crystal; case; functional; remark; metal-ion effective charge averaged over its polar off-centering [e]
monolayer PbGeTe2 in the SnS structure, Ge and Te on top, Pb and Te at the bottom; energy-minimized from a polar starting model; r2SCAN+rVV10; "not checked against measurements; another form is lower than the polar one"; 5.3